Calculated properties

According to a collision-limit estimate on ωB97M(2)//PBE0-D3(BJ), the gas-phase reaction SnMe3(OMe) → SnMe2(OMe) + Me (remark: not checked against measurements) has a log10 of an upper bound on the high-pressure rate constant in s⁻¹ (200 °C) of -13.8, a log10 of an upper bound on the high-pressure rate constant in s⁻¹ (300 °C) of -8.2 and a log10 of an upper bound on the high-pressure rate constant in s⁻¹ (400 °C) of -4.2.
According to a collision-limit estimate on r2SCAN-D4//PBE0-D3(BJ), the gas-phase reaction Pd(MeCp)(allyl) → Pd(allyl) + MeCp (remark: not checked against measurements) has a log10 of an upper bound on the high-pressure rate constant in s⁻¹ (200 °C) of -13.4, a log10 of an upper bound on the high-pressure rate constant in s⁻¹ (300 °C) of -7.5 and a log10 of an upper bound on the high-pressure rate constant in s⁻¹ (400 °C) of -3.3.
At the a collision-limit estimate on ωB97M(2)//PBE0-D3(BJ) level, the gas-phase reaction RuCp(SiH3)(CO)2 → Ru(SiH3)(CO)2 + Cp (remark: not checked against measurements; far from the other functionals) shows a log10 of an upper bound on the high-pressure rate constant in s⁻¹ (200 °C) of -34.6, a log10 of an upper bound on the high-pressure rate constant in s⁻¹ (300 °C) of -24.8 and a log10 of an upper bound on the high-pressure rate constant in s⁻¹ (400 °C) of -18.0.
At the a collision-limit estimate on PBE0-D3(BJ) level, the gas-phase reaction GeMe4 → GeMe3 + Me (remark: not checked against measurements) shows a log10 of an upper bound on the high-pressure rate constant in s⁻¹ (200 °C) of -17.2, a log10 of an upper bound on the high-pressure rate constant in s⁻¹ (300 °C) of -10.9 and a log10 of an upper bound on the high-pressure rate constant in s⁻¹ (400 °C) of -6.5.